Computed values

Within harmonic transition-state theory on RPBE//rev-vdW-DF2, SiH2Br2(ads) → SiHBr2(ads) + H(ads) on Si-terminated tetragonal WSi2(112) is found to have a base-10 logarithm of the per-site reverse rate constant in s⁻¹ at 300 °C and unit coverages of -3.9 and a log10 of the reactive sticking coefficient at 300 °C of -11.7. Within r2SCAN+rVV10, a near-interface dangling-bond defect on a Si atom bonded to three other Si atoms, in HfO2/SiO2 on (001) silicon (0.6 Å into the Si from interface 4, the lower (001) face of Si against SiO2, total charge 0, reaction: Si• + HF → Si-F + H) (remark: one path at one site in one model; the released atom ends up bonded, not free; the reactants have a lower arrangement; not checked against measurements) is found to have a relative energy of the initial state (zero: separated neutral dangling bond and HF gas molecule) of -0.38 eV. The etch step (*Si)2(*SiH)SiF + HF(g) + NH3(g) → (*Si)(*SiH)SiF2 + *SiH + NH3(g) (HF breaking the Si-Si back bond, with NH3 as the proton's relay) on dimer-reconstructed Si(100)-(2×1) surface with each dimer atom capped by one H (cell area 1.18 nm²) was studied in rev-vdW-DF2//r2SCAN+rVV10 (remark: r2SCAN+rVV10 missed its lab check on barriers), where its intrinsic activation energy (relative to the adsorbed reactant) equals 0.83 eV, its transition state energy with respect to the separated reactants equals -0.13 eV and its reverse barrier height referenced to the adsorbed products equals 0.85 eV. gaseous BMe(NEt2)⁻ (anion of: (diethylamido)(methyl)boron) was studied in ωB97M-V//ωB97X-D3(BJ) (remark: more diffuse functions might bind the anion more; the ion is at best metastable), where its ground-state spin multiplicity (2S + 1) equals 1. N bound to the Si vacancy in Pd2Si (P-62m) (the lowest of the inequivalent Si sites, N next to 1 Si and 3 Pd, host Si displaced off the lattice sites) was studied in PBEsol on rescaled r2SCAN geometries (remark: not checked against measurements; the whole cell distorts, so it may depend much on the cell's size), where its interstitial N–vacancy binding energy without zero-point correction (positive = attractive) equals 0.66 eV and its zero-point-corrected vacancy binding energy E_bind of interstitial N (ZPE from r2SCAN, positive when binding is favorable) equals 0.65 eV. the gas-phase dissociation Hf(NMe2)3(OiPr) → Hf(NMe2)3 + OiPr was studied in ωB97M-V//ωB97X-D3(BJ) (remark: not checked against measurements), where its bond dissociation energy (BDE) at 0 K equals 5.42 eV. Within r2SCAN on r2SCAN+rVV10 geometries, intact adsorbed AlEt3 on clean (001)-oriented C54 TiSi2 surface (adsorption density 0.64 nm⁻²) (remark: the thin slab distorts; the surface is metastable, as it has a lower form) is found to have a work function of the adsorbate-covered surface of 3.61 eV. Within B2GP-PLYP-D3(BJ)//ωB97X-D3(BJ), the reaction ReOF(g) → ReO(g) + F(g) (remark: not checked against measurements; a ground state's spin is unsure; lacks the spin-orbit correction) is found to have a bond dissociation energy (BDE) at 0 K of 5.90 eV. HfO2 in the polar orthorhombic Pca2_1 phase ((011) film, biaxial in-plane strain of -3%) was studied in DFT (LDA) (remark: not checked against measurements), where its mean static dielectric constant at fixed strain equals 20.3, its clamped out-of-plane dielectric constant of the film (static) equals 21.9, its mean optical dielectric constant equals 5.18, its ε11^S (static, a = long axis) equals 17.4, its ε22^S (static) equals 22.6 and its κ along the polar axis c (static, fixed strain) equals 20.8. Within HSEsol, iron substituting for gallium in GaN (charge-state-specific ground-state geometry) (remark: not checked against measurements) is found to have a relaxation volume of the defect with charge -1, electron chemical potential at the VBM of 2.8 Å³, a relaxation volume in charge state -1 with the Fermi level at the conduction band minimum of -3.0 Å³, a strain derivative of the defect formation energy, dE_f/dε, for biaxial tension in the (001) plane, q = -1, EF at the VBM of -31 meV/%, a minimum ∂E_form/∂ε over orientations, uniaxial tension along [100] with lateral relaxation, charge state -1, Fermi level at Ev of -15 meV/% and a max. dE_f/dε over orientations (uniaxial stress ∥ [100], tensile ε > 0, q = -1, EF = E_VBM) of -2 meV/%. Fe on Si's site in beta-Si3N4 (P63/m) (charge -1, spin 5/2, about Cs symmetry, nucleus: Si with 4 N at 1.69 to 1.75 Å, 3.11 Å from the atom with the most spin, mean of 2 alike) was studied in DD-PBE0 on HSE06 geometries, where its atomic spin population (Voronoi partitioning) equals 0.015 electrons. Within LC-ωPBE-D3(BJ)/SMD//B3LYP-D4, the aqueous cleavage of the Si-C bond of Si(CH2SiH3)2F-CH2SiH3 (a cluster model of SiC or SiCO) by acid hydrolysis with H3O⁺ (3 further explicit waters, etchant at 1 mol/L, direct path with no adduct) (remark: this method missed its lab check; probably too high, as the hydronium must stay beside the bond) is found to have a Gibbs energy of activation at 25 °C taken as the largest increase from the reactants or any preceding minimum of 171.1 kJ mol⁻¹ and a log10(k_Eyring/s⁻¹) per bond at 25 °C with 1 mol/L etchant of -17.2. a slab model of the tetragonal Hf0.5Zr0.5O2 (101) surface (P42/nmc, free-standing, 5 cation layers) (clean film at a biaxial strain of -3%, Hf planes alternating with Zr planes, indexed to a 3.6 × 3.6 × 5.2 Å bulk cell) was studied in r2SCAN+rVV10 (remark: not checked against measurements), where its effective coordination number in cation layer 1, counted from the positively polarized surface equals 6.4, its effective coordination number in cation layer 2, counted from the positively polarized surface equals 7.0, its effective coordination number in cation layer 3, counted from the positively polarized surface equals 6.9, its effective coordination number in cation layer 4, counted from the positively polarized surface equals 7.1 and its effective coordination number in cation layer 5, counted from the positively polarized surface equals 6.6. Within DFT-r2SCAN, an O atom (bonded to 3 Ga; 2.54 Å from the defect) at interstitial H (charge +1; as a hydroxyl; nearest metals Ga at 2.4 Å, Zn at 2.5 Å, Zn at 2.5 Å, Ga at 2.7 Å and Ga at 2.8 Å) in amorphous gallium zinc oxide with an atomic Ga:Zn ratio of 2:1 (remark: not checked against measurements; a learned potential made the glass; without the cell's charged background, about 0.2 eV higher per unit of positive charge; with the core hole its sign may differ) is found to have an initial-state O 1s core-level binding energy shift relative to the O average in the defect-free film of 0.80 eV and an initial-state contribution to the O 1s binding energy shift, referenced to the same atom with no defect present of 0.09 eV. C on O's site in alpha-quartz SiO2 (P3221) (charge -1, spin 1/2, about C1 symmetry, nucleus: C with 2 Si at 1.74 Å, part of the defect and with the most spin) was studied in DD-PBE0 on HSE06 geometries, where its A_iso(¹³C) equals 52.6 MHz, its axial component b of the carbon-13 hyperfine tensor (A∥ = a + 2b) equals 63.6 MHz and its atomic spin population (Voronoi partitioning) equals 0.811 electrons. Within r2SCAN+rVV10, polar orthorhombic (Pca21) Hf0.5Zr0.5O2 with Si on 6.25% of the cation sites (clamped to the polar phase's (111) plane at -1% biaxial strain, in its own lowest orientation, one quasi-random Hf15Zr15Si2O64 cell) is found to have an effective number of nearest neighbors of Si of 5.3, an average length of bonds to Si of 1.794 angstrom, an effective number of nearest neighbors of Hf of 6.3, an average length of bonds to Hf of 2.107 angstrom, an effective number of nearest neighbors of Zr of 6.5 and an average length of bonds to Zr of 2.129 angstrom.